Computed values

| formula | system | functional | remark | energy relative to 0.875 rock-salt CaO + 0.125 wurtzite BeO [meV per formula unit] |
|---|---|---|---|---|
| Be-substituted rocksalt CaO (2 Be_Ca per 16-f.u. cell) | one quasi-random cell, stress-free | DFT-LDA | not checked against measurements | 215.8 |